[ωB97M-V//ωB97X-D3(BJ)] gas-phase reaction between WO2Cl2 and H2 yielding the addition product WH(O)(OH)Cl2 (remark: not checked against measurements): ΔH_rxn at 298 K = 33.0 kJ/mol, Gibbs free energy change for the reaction at 100 °C and 1 bar = 71.3 kJ/mol, Gibbs free energy change for the reaction at 200 °C and 1 bar = 81.8 kJ/mol, Gibbs free energy change for the reaction at 300 °C and 1 bar = 92.4 kJ/mol, Gibbs free energy change for the reaction at 400 °C and 1 bar = 103.0 kJ/mol